Simulation summary

Cs2AuRhCl6 (Fm-3m) by r2SCAN meta-GGA => median energy of the optical transitions 2.083 eV
CdCr₂VO₆ (R3), +3% strain along the [112̄0] axis, no transverse cell relaxation by HSEsol => largest spin moment on one atom 2.639 μB